First-principles data

With PBEsol + non-self-consistent spin-orbit coupling on rescaled r²SCAN geometries, we obtain for a free-standing 1.77 nm thick (111) film of RuSi (space group Pm-3m) (21 atomic layers, both faces Si-terminated, 300 K, current along [1-21]) (remark: not checked against measurements) a Sharvin conductance per unit width of 9.33 G₀/nm, a G_ballistic/A of 0.410 ×10¹⁵ S/m², a ballistic conductance per unit area relative to bulk of 0.945 and a (σ/τ)/(σ/τ)_bulk at equal constant τ of 0.692.